clean tungsten (110) surface, HfCl4 adsorbed on a full inhibitor layer of tris(dimethylamino)(methyl)silane (bound by SiMe(NMe2)3 → SiC5H15N2* + C2H6N*; 1.3 per nm²), 1.48 nm² surface unit cell
functional: transition-state theory on optB88-vdW//r²SCAN+rVV10
remark: not checked against measurements; with estimated vibrations
Arrhenius activation energy of molecular desorption (250 °C): 0.46 eV
log10 of the rate constant of molecular desorption in s⁻¹ (150 °C): 10.9
log10 of the rate constant of molecular desorption in s⁻¹ (250 °C): 12.0
log10 of the rate constant of molecular desorption in s⁻¹ (350 °C): 12.7

clean copper (111) surface, tetrakis(dimethylamido)hafnium adsorbed on a full inhibitor layer of acetylacetone (enol) (bound by Hacac → C5H7O2* + ½ H2; 2.7 per nm²), less one molecule per cell,, 1.48 nm² surface unit cell
functional: transition-state theory on r²SCAN+rVV10
remark: not checked against measurements; the inhibitors move aside, over an unknown barrier; with estimated vibrations
Arrhenius activation energy of molecular desorption (250 °C): 1.15 eV
log10 of the prefactor of molecular desorption in s⁻¹ (250 °C): 22.3
log10 of the rate constant of molecular desorption in s⁻¹ (150 °C): 8.6
log10 of the rate constant of molecular desorption in s⁻¹ (250 °C): 11.2
log10 of the rate constant of molecular desorption in s⁻¹ (350 °C): 13.0

bare Mo(110), trichloro(propyl)silane adsorbed, 1.12 nm² cell
functional: transition-state theory on optB88-vdW//r²SCAN+rVV10
remark: not checked against measurements
Arrhenius activation energy of molecular desorption (250 °C): 0.90 eV
log10 of the rate constant of molecular desorption in s⁻¹ (150 °C): 6.9
log10 of the rate constant of molecular desorption in s⁻¹ (250 °C): 8.9
log10 of the rate constant of molecular desorption in s⁻¹ (350 °C): 10.3
log10 of the rate constant of molecular desorption in s⁻¹ (450 °C): 11.3

a-Al₂O₃ with an OH site density of 7.2 sites/nm², trimethylgallium adsorbed on a full inhibitor layer of aniline (bound by aniline + OH* → C6H6N* + H2O; 4.5 per nm²), less one molecule per cell,, 1.11 nm² surface unit cell
functional: transition-state theory on HSE06-D3(BJ)//r²SCAN+rVV10
remark: not checked against measurements; one patch of a glass that a learned potential made; the slab has a lower form; with estimated vibrations
Arrhenius activation energy of molecular desorption (250 °C): 0.79 eV
log10 of the rate constant of molecular desorption in s⁻¹ (150 °C): 6.6
log10 of the rate constant of molecular desorption in s⁻¹ (250 °C): 8.5
log10 of the rate constant of molecular desorption in s⁻¹ (350 °C): 9.7

bare (100) face of TiN, 2,2,6,6-tetramethyl-3,5-heptanedione (enol) adsorbed, 1.78 nm² surface unit cell
functional: transition-state theory on rev-vdW-DF2//r²SCAN+rVV10
remark: not checked against measurements
Arrhenius activation energy of molecular desorption (250 °C): 1.78 eV
log10 of the rate constant of molecular desorption in s⁻¹ (150 °C): -1.5
log10 of the rate constant of molecular desorption in s⁻¹ (250 °C): 2.6
log10 of the rate constant of molecular desorption in s⁻¹ (350 °C): 5.3
log10 of the rate constant of molecular desorption in s⁻¹ (450 °C): 7.2

clean ruthenium (0001) surface, dicarbonyl(cyclopentadienyl)cobalt adsorbed on a full inhibitor layer of butanethiol (bound by BuSH → C4H9S* + ½ H2; 5.7 per nm²), less one molecule per cell,, 1.57 nm² surface unit cell
functional: transition-state theory on r²SCAN+rVV10
remark: not checked against measurements; it binds more strongly between the inhibitors; rates may be too high at low temperature; with estimated vibrations
Arrhenius activation energy of molecular desorption (250 °C): 0.53 eV
log10 of the prefactor of molecular desorption in s⁻¹ (250 °C): 17.2
log10 of the rate constant of molecular desorption in s⁻¹ (150 °C): 10.8
log10 of the rate constant of molecular desorption in s⁻¹ (250 °C): 12.0
log10 of the rate constant of molecular desorption in s⁻¹ (350 °C): 12.9

amorphous Si₃N₄ surface with 4.3 NH₂ nm⁻² and 4.3 NH nm⁻², bis(cyclopentadienyl)dihydridomolybdenum adsorbed on a full inhibitor layer of acetylacetone (enol) (bound by Hacac + NH2* → C5H7O2* + NH3; 3.4 per nm²), 1.16 nm² surface unit cell
functional: transition-state theory on optB88-vdW//r²SCAN+rVV10
remark: not checked against measurements; one patch of a glass that a learned potential made; the slab has a lower form; with estimated vibrations
Arrhenius activation energy of molecular desorption (250 °C): 0.71 eV
log10 of the rate constant of molecular desorption in s⁻¹ (150 °C): 8.6
log10 of the rate constant of molecular desorption in s⁻¹ (250 °C): 10.2
log10 of the rate constant of molecular desorption in s⁻¹ (350 °C): 11.3

a-SiO₂ with an OH site density of 4.1 sites/nm², MoO2Cl2 adsorbed on a full inhibitor layer of butyl(dimethylamino)dimethylsilane (bound by SiMe2(nBu)(NMe2) + H* → SiC6H15* + C2H7N; 2.1 per nm²), less one molecule per cell,, 1.45 nm² surface unit cell
functional: transition-state theory on ωB97M-V//r²SCAN+rVV10
remark: not checked against measurements; one patch of a glass that a learned potential made; the slab has a lower form; with estimated vibrations
Arrhenius activation energy of molecular desorption (400 °C): 0.53 eV
log10 of the rate constant of molecular desorption in s⁻¹ (250 °C): 11.3
log10 of the rate constant of molecular desorption in s⁻¹ (400 °C): 12.5
log10 of the rate constant of molecular desorption in s⁻¹ (550 °C): 13.2

OH-terminated disordered RuO₂ layer on Ru(0001) at 3.8 OH/nm², modelling native ruthenium oxide, MoCl5 adsorbed on a full inhibitor layer of acetic acid (bound by AcOH + OH* → C2H3O2* + H2O; 3.8 per nm²), 1.57 nm² surface unit cell
functional: transition-state theory on rev-vdW-DF2//r²SCAN+rVV10
remark: not checked against measurements; its electronic state is in doubt; one patch of a glass that a learned potential made; with estimated vibrations
Arrhenius activation energy of molecular desorption (400 °C): 1.04 eV
log10 of the rate constant of molecular desorption in s⁻¹ (250 °C): 9.0
log10 of the rate constant of molecular desorption in s⁻¹ (400 °C): 11.2
log10 of the rate constant of molecular desorption in s⁻¹ (550 °C): 12.6

a-TiO₂ with an OH site density of 4.1 sites/nm², butylphosphonic acid adsorbed, 1.46 nm² surface unit cell
functional: transition-state theory on optB88-vdW//r²SCAN+rVV10
remark: not checked against measurements; one patch of a glass that a learned potential made
Arrhenius activation energy of molecular desorption (250 °C): 2.15 eV
log10 of the rate constant of molecular desorption in s⁻¹ (150 °C): -4.6
log10 of the rate constant of molecular desorption in s⁻¹ (250 °C): 0.4
log10 of the rate constant of molecular desorption in s⁻¹ (350 °C): 3.7
log10 of the rate constant of molecular desorption in s⁻¹ (450 °C): 6.1

a-HfO₂ with an OH site density of 6.7 sites/nm², dichlorobis(cyclopentadienyl)hafnium adsorbed on a full inhibitor layer of bis(dimethylamino)dimethylsilane (bound by SiMe2(NMe2)2 + H* → SiC4H12N* + C2H7N; 1.7 per nm²), 1.19 nm² surface unit cell
functional: transition-state theory on rev-vdW-DF2//r²SCAN+rVV10
remark: not checked against measurements; one patch of a glass that a learned potential made; with estimated vibrations
Arrhenius activation energy of molecular desorption (250 °C): 0.50 eV
log10 of the rate constant of molecular desorption in s⁻¹ (150 °C): 11.7
log10 of the rate constant of molecular desorption in s⁻¹ (250 °C): 12.9

Si(100)-(2×1), with one OH and one H on each dimer, and every OH on the same side of the row, bis(ethylcyclopentadienyl)ruthenium adsorbed on a full inhibitor layer of (dimethylamino)trimethylsilane (bound by SiMe3(NMe2) + H* → SiC3H9* + C2H7N; 3.4 per nm²), 1.18 nm² cell
functional: transition-state theory on ωB97M-V//r²SCAN+rVV10
remark: not checked against measurements; crowded by its periodic images; with estimated vibrations
Arrhenius activation energy of molecular desorption (250 °C): 0.66 eV
log10 of the rate constant of molecular desorption in s⁻¹ (150 °C): 10.4
log10 of the rate constant of molecular desorption in s⁻¹ (250 °C): 11.9
log10 of the rate constant of molecular desorption in s⁻¹ (350 °C): 12.9

hydroxylated m-ZrO₂(1̄11) with 4.5 bridging OH/nm², HfCl4 adsorbed on a full inhibitor layer of butanal (bound by butanal + H* → C4H9O*; 3.0 per nm²), less one molecule per cell,, 1.33 nm² surface unit cell
functional: transition-state theory on HSE06-D3(BJ)//r²SCAN+rVV10
remark: not checked against measurements; with estimated vibrations
Arrhenius activation energy of molecular desorption (250 °C): 3.23 eV
log10 of the rate constant of molecular desorption in s⁻¹ (150 °C): -21.2
log10 of the rate constant of molecular desorption in s⁻¹ (250 °C): -13.8
log10 of the rate constant of molecular desorption in s⁻¹ (350 °C): -8.9

Mo native oxide, modeled as a-MoO₃ with 4.1 OH/nm², MoO2Cl2 adsorbed on a full inhibitor layer of butanethiol (bound by BuSH + OH* → C4H9S* + H2O; 4.1 per nm²), 1.46 nm² surface unit cell
functional: transition-state theory on optB88-vdW//r²SCAN+rVV10
remark: not checked against measurements; one patch of a glass that a learned potential made; with estimated vibrations
Arrhenius activation energy of molecular desorption (400 °C): 0.62 eV
log10 of the rate constant of molecular desorption in s⁻¹ (250 °C): 10.4
log10 of the rate constant of molecular desorption in s⁻¹ (400 °C): 11.8
log10 of the rate constant of molecular desorption in s⁻¹ (550 °C): 12.6